With DFT (r2SCAN), we obtain for FeB-type zirconium monogermanide a product of λ and the phonons' mean square energy in r2SCAN, with any correction for spin-orbit coupling of 61 meV² and a logarithmic mean energy of the phonons that couple in r2SCAN, with any correction for spin-orbit coupling of 18.8 meV.